LaY2RhAl3Si2 (Amm2) was studied in r2SCAN, where its rhodium electric field gradient (Vzz) equals 3.11 ×10²¹ V/m², its EFG asymmetry parameter η at the Rh site equals 0.21, its silicon electric field gradient (Vzz) equals -3.89 ×10²¹ V/m² and its EFG asymmetry parameter η at the Si site equals 0.31.